First-principles data

corundum (Al2O3), N incorporated on the O sublattice, q = -1 by DFT (r2SCAN) (remark: such values missed their lab check, which had only other elements) => initial-state Al 2p BE shift vs. the perfect crystal (avg. of 2 atoms, 1.8 Å from defect center) -1.08 eV, initial-state Al 2p BE shift vs. the perfect crystal (avg. of 2 atoms, 1.9 Å from defect center) -1.02 eV
wurtzite AlN, Si incorporated on the Al sublattice, q = +1 by DFT (r2SCAN) (remark: such values missed their lab check, which had only other elements) => initial-state Al 2p BE shift vs. the perfect crystal (avg. of 12 atoms, 3.1 Å from defect center) 0.62 eV